{"formula": "Al8SbAs7", "sg": "F-43m", "case": "Li on Al's site, an ordered alloy, on the 16e site with 4 As neighbours at a mean 2.48 Å", "xc": "HSE06 hybrid DFT", "remark": "a further charge may be stable", "most positive thermodynamically stable charge state [e]": 0.00, "lower end of the stable charge-state range [e]": -2}